First-principles data

r²SCAN gives a Zn atom (bonded to 5 O at 2.03 to 2.19 Å) in amorphous indium gallium zinc oxide with an atomic ratio of In:Ga:Zn = 2:1:3 (sample 6, generated by quenching, no defect introduced) (remark: such values missed their lab check; a learned potential made the glass) a ⁶⁷Zn quadrupolar coupling constant C_Q of 16.5 MHz and an asymmetry parameter of the nuclear quadrupole interaction of 0.65.
r2SCAN+rVV10 predicts that polar Pca21 HfO2 containing 12.5 La atoms per 100 cation sites and 3.12 compensating vacancies per 100 O sites (dopants successively filling adjacent cation sheets normal to [001]) (tetragonal-phase-mediated homogeneous ferroelectric switching, Hf28La4O62 supercell, zero external stress) (remark: not checked against measurements; the polar phase is strongly distorted; the tetragonal structure is no minimum here, so the path may pass by others) has a polarization switching barrier of 116.2 meV per formula unit, an E_reversed − E_initial (dopants fixed in place) of 98.3 meV per formula unit and a half of the polarisation reversal 2P_s along the c-axis of 39.9 μC/cm2.
rev-vdW-DF2 gives Ru(cymene)(tmm) adsorbed on Ru(0001) precovered with 5.0 O per nm² (1.59 nm² cell, cymene: p-cymene, tmm: trimethylenemethane) a net Bader charge of the adsorbate of 0.30 e, a ΔΦ_ads of -1.68 eV and a highest unscaled harmonic adsorbate frequency ω_max of 3143 cm⁻¹.
r2SCAN on HSE06 geometries predicts that the Si_Zr-F_O complex in monoclinic zirconia (space group P21/c) (charge 0, spin 1/2, on the O site with 4 Zr at a mean 2.21 Å, about C1 symmetry, nucleus: O with 1 Si at 1.67 Å and 2 Zr at 2.13 to 2.20 Å, 1.67 Å from the atom with the most spin) (remark: this charge is never the stable one) has a ¹⁷O NQCC of -2.72 MHz and a Voronoi spin population of the atom of 0.059 electrons.
RPBE//rev-vdW-DF2 predicts that Si2H6 adsorbate on delta-Ni2Si(100) indexed with b < a < c, Ni termination, precovered with Cl at 5.7 nm⁻² (simulation cell of 1.05 nm² in the surface plane) (remark: the same calculation in rev-vdW-DF2 missed its lab check on clean surfaces; the layer rearranges into a higher form than its reference, and a lower one may exist; it may split as it lands) has a binding energy to the surface (negative if bound) of -0.49 eV and a change in adsorbate binding energy from the clean surface (positive = weakened, negative = strengthened) of 1.57 eV.
r²SCAN predicts that Sn on Hf's site next to Ta on Hf's site in monoclinic HfO2 (space group P21/c) (net spin 0 μB at charge -1 and 1 μB at charge -2, in a metastable form at charge -1) has a generalised configuration coordinate offset ΔQ between the -1 and -2 charge states of 1.67 amu^½ Å and a maximum atomic displacement between charge states -1 and -2 of 0.11 Å.
r²SCAN predicts that S substituting for Si at the coincidence interface of C54 TiSi2(001) with N-terminated TiN(111) (most stable site, one solute atom per 1.38 nm², matched at 7:19 surface cells, rotated by 4.2°, TiN strained by -3.1% and -3.6%, with a the shortest axis and c the longest) (remark: an idealized interface, with no sites tried inside the TiN) has a nearest Ti neighbour distance from the S solute of 2.38 Å, a nearest Si neighbour distance from the S solute of 2.86 Å, an atoms-in-molecules (AIM) charge of the S solute atom of -1.22 e and a Voronoi cell volume of the S solute of 15.8 Å³.
r2SCAN ΔSCF on r2SCAN+rVV10 geometries predicts that an O atom (in C6H15O3Ti; bonded to C and Ti) of the adsorbed product of the step O-Ti(OiPr)3* + H2O → O-Ti(OH)(OiPr)2* + iPrOH (earlier: Ti(OiPr)4 binds at O-H and loses OiPr as iPrOH) on amorphous InGaZnO4 surface with OH at an areal density of 6.9 nm⁻² (surface coverage 0.86 nm⁻²) (remark: its lab check passed, but had no case like this; one small patch, and a learned potential made the glass; the surface is metastable, as it has a lower form; the product may have lower forms) has an O 1s binding energy (referenced to the vacuum level of the adsorbate-free surface, calibrated to one measured line) of 535.90 eV, an O 1s binding energy shift relative to the substrate peak of 1.35 eV, an initial-state component of the O 1s binding energy shift with respect to the substrate line of 0.58 eV and a final-state (screening) contribution to the O 1s binding energy shift from the substrate line of 0.77 eV.
transition-state theory on PBEsol gives an adsorbed Cu monomer at a type-B step (triangular microfacet) on Pd(111) (remark: the same calculation in r2SCAN+rVV10 missed its lab check on barriers; the program warned about an electronic state) a ledge-diffusion hop rate per path along the step bottom at 25 °C of 1.4e+06 s⁻¹, a ledge-diffusion hop rate per path along the step bottom at 100 °C of 2.5e+07 s⁻¹, a ledge-diffusion hop rate per path along the step bottom at 250 °C of 6.7e+08 s⁻¹ and a ledge-diffusion hop rate per path along the step bottom at 400 °C of 4.1e+09 s⁻¹.
HSE06 predicts that an O vacancy close to the o-Hf0.5Zr0.5O2(100)/a-Al2O3 heterointerface (interface 2, 2.8 Å deep in orthorhombic Hf0.5Zr0.5O2, 2 bonds to Hf and 2 to Zr) (remark: one site in one model; this method missed its lab check) has a trap energy above the o-Hf0.5Zr0.5O2 valence band maximum, -1/-2 transition of 5.45 eV, a (-1/-2) charge transition level relative to the o-Hf0.5Zr0.5O2 CBM, measured downward of 0.11 eV, a (-1/-2) charge transition level above the a-Al2O3 VBM of 4.92 eV and a trap depth below the conduction band of amorphous Al2O3, -1/-2 transition of 0.51 eV.
r2SCAN+rVV10 predicts that the ligand transfer O* + CCl4 → O-CCl3* + Cl*, which hands Cl to a top Y atom (originally bonded to 5 O) on bare bixbyite Y2O3(111) (1.94 nm² cell) (remark: the ligand ends on another atom) has a reaction ZPE change, ΔZPE_rxn (product minus separated reactants) of 0.04 eV.
PBE0-D3(BJ)/SMD//B3LYP-D4 gives the oxidation of the Ge–Si bond in SiGe (modeled as a Ge(SiH3)3-SiH3 cluster) by H2O2 together with F⁻ in aqueous solution (stepwise oxidation by 1 molar preassociated etchant with 3 added explicit waters) (remark: this method missed its lab check; the change with temperature is unreliable; ωB97M-V's barriers for Ge and SiGe are far above those from measured etch rates) a lg(k/s⁻¹) per bond from Eyring theory at 80 °C and c(preassociated etchant) = 1 mol/L of -0.8.
TASK gives Ga on Hf's site near the interface of amorphous HfO2 on amorphous InGaZnO4 (5.9 Å into the amorphous HfO2 from interface 2, at a site bonded to 7 O) (remark: one site in one model; the glass itself may hold the carrier; involves a charge at which the stack's own anions bond to each other; the same calculation in HSE06 missed its lab check) a (+1/-1) charge transition level above the a-InGaZnO4 VBM of 0.52 eV.
rev-vdW-DF2 gives H2O2 on EtCp-precovered Ir(111) (1.9 EtCp/nm²) (simulation cell of 1.61 nm² in the surface plane) (remark: this method missed its lab check on clean surfaces; the clean surface's cell may differ in width; it binds differently on the clean surface) a change in adsorbate binding energy from the clean surface (positive = weakened, negative = strengthened) of -0.06 eV.
r2SCAN on r2SCAN+rVV10 geometries gives a surface O atom (bonded to Zn, and to Si of the adsorbate; accepting an H bond from O; level with the adsorbate-free surface's top heavy atom) beside the adsorbed product of the step O-H* + SiCl4 → O-SiCl3* + HCl on hydroxylated w-ZnO(10-10), 3.0 OH_t + 3.0 OH_b + 3.0 H2O per nm² (surface coverage 0.75 nm⁻²) (remark: the product may have lower forms) a ground-state q_Bader(O) of -1.50 e and a Bader charge of O with the core hole (hole charge included) of -0.87 e.
PBEsol predicts that a single Mg adatom at a B step (with a triangular microfacet) of Au(111) (remark: the same calculation in r2SCAN+rVV10 missed its lab check on metal adatoms) has an energy change on adsorbing a free atom at the step's foot (negative if bound) of -3.005 eV.
binary-encounter-Bethe (BEB) theory on G0W0 levels//ωB97X-D3(BJ) gives gaseous BiMe (name: methylbismuth) (remark: this method missed its lab check) a total electron-impact ionization cross section at the peak of 8.90 Å².
B3LYP-D4/C-PCM with no outer waters predicts that aqueous [Hg(C10H12N2O8)(H2O)]²⁻ (distorted capped trigonal prismatic, singlet, ligand bound by 2 amine N and 4 carboxyl O; ligand, in any protonation state: ethylenediaminetetraacetate) has an internuclear distance between the most positively charged H and the O bonded to it of 0.970 Å, a ZPE of 680.7 kJ mol⁻¹ and a mercury coordination number (CN) of 7.
HSE06 gives the Sc_Hf-F_O complex in ordered Hf0.5Zr0.5O2 (space group Pc) (polar orthorhombic phase, Hf and Zr in alternate (001) planes, charge -1, spin 1/2, on the O site with 2 Hf and 1 Zr at a mean 2.11 Å, about C1 symmetry, nucleus: F with 1 Sc at 2.13 Å, 1 Hf at 2.24 Å and 1 Zr at 2.34 Å, part of the defect, 2.34 Å from the atom with the most spin) (remark: in a test radical the isotropic part was over 25% off the all-electron value) a principal value of A(¹⁹F) with the smallest magnitude of 29.1 MHz, an intermediate-magnitude principal value of the ¹⁹F hyperfine tensor of 30.3 MHz, a principal value of A(¹⁹F) with the largest magnitude of 45.0 MHz and a core contribution to the ¹⁹F Fermi-contact hyperfine coupling of -0.69 MHz.
r²SCAN predicts that a Zn atom (bonded to 4 O; 3.78 Å from the defect) at an O vacancy (charge +2; the missing O was bonded to 4 Zn; nearest metals Zn at 1.9 Å, Zn at 1.9 Å, Zn at 2.1 Å, Zn at 2.3 Å and Zn at 3.4 Å) in amorphous In-Zn oxide (In:Zn = 1:5) (remark: not checked against measurements; a learned potential made the glass; includes a lasting rearrangement of the glass; without the cell's charged background, about 0.2 eV higher per unit of positive charge; with the core hole its sign may differ) has a Zn 1s XPS binding energy shift (initial-state approximation) referenced to the mean of all Zn sites in the defect-free film of 0.41 eV and an initial-state Zn 1s core-level binding energy shift relative to the same atom in the defect-free structure of 0.29 eV.
HSE06 gives the S_O-C_Si complex in quartz (silica) (space group P3221) (charge +1, spin 1/2, about C1 symmetry, nucleus: O with 2 Si at 1.61 Å, 2.88 Å from the atom with the most spin) an isotropic part of the ¹⁷O hyperfine tensor of -8.85 MHz, an electron–nuclear dipolar coupling constant T for ¹⁷O (A∥ = A_iso + 2T) of -5.32 MHz, a ¹⁷O NQCC of -4.82 MHz, a nuclear quadrupole coupling asymmetry η of 0.22, a Voronoi spin population of the atom of 0.031 electrons and an integrated s spin density inside the atomic PAW sphere of 0.001 electrons.
r2SCAN+rVV10 gives a surface Cu atom (bonded to O, and to O of the adsorbate; 0.5 Å below the adsorbate-free surface's top heavy atom; one of 2 alike) beside reacted 2,2,6,6-tetramethyl-3,5-heptanedione (enol) (split into C11H19O2 (on Cu) and H (on O)) on bare Cu2O(111) (coverage 0.81 per nm²) (remark: another termination may be more stable; the surface is metastable, as it has a lower form; includes a rearrangement of the slab; other products may be lower) a Cu–O bond length of 1.86 Å and a distance from surface Cu to the bonded O atom of the adsorbate of 1.88 Å.
r²SCAN predicts that a Ga atom (bonded to 4 O; 2.69 Å from the defect) at interstitial H (charge -1; as H on metal; nearest metals In at 1.8 Å, Ga at 2.5 Å, Ga at 2.7 Å, Ga at 2.9 Å and Ga at 3.0 Å) in amorphous In-Ga oxide (In:Ga = 1:5) (remark: not checked against measurements; a learned potential made the glass; usually not the lowest form at this charge; without the cell's charged background, about 0.2 eV higher per unit of positive charge; with the core hole its sign may differ) has a Ga 1s XPS binding energy shift (initial-state approximation) referenced to the mean of all Ga sites in the defect-free film of -0.39 eV and an initial-state Ga 1s core-level binding energy shift relative to the same atom in the defect-free structure of -0.11 eV.
HSE06 ΔSCF on r2SCAN geometries predicts that an O atom (neighbours Ga at 1.89 Å (which has 4 O), Zn at 1.92 Å (3 O), Zn at 2.15 Å (4 O), Zn at 2.25 Å (5 O)) in Ga-Zn-O in the amorphous phase (Ga:Zn at. ratio 1:5) (sample 3, generated by quenching, no defect introduced) (remark: not checked against measurements; a learned potential made the glass) has a XPS chemical shift ΔEb of the O 1s level relative to its mean in the defect-free film of 0.62 eV.